Calculated properties

r²SCAN gives KGe in C2/c a net spin moment of 0.00 Bohr magnetons per atom.

r²SCAN+rVV10 gives PtTl2O2 in Ibam a net spin moment of 0.00 Bohr magnetons per atom.

r²SCAN gives IrHfAs in P6_3mc a net spin moment of 0.00 Bohr magnetons per atom.

r²SCAN+rVV10 predicts that LaC9 in P-3m1 has a net spin moment of 0.00 Bohr magnetons per atom.

r²SCAN gives Mo5Ti5Ge2B4 in Cm a net spin moment of 0.00 Bohr magnetons per atom.

HSE gives Hg2TeI2 in P2_1 a net spin moment of 0.00 Bohr magnetons per atom.

r²SCAN gives low-temperature Al11Mn4 a net spin moment of 0.14 Bohr magnetons per atom.

r²SCAN+rVV10 predicts that HgKCl3 in P4/mmm has a net spin moment of 0.00 Bohr magnetons per atom.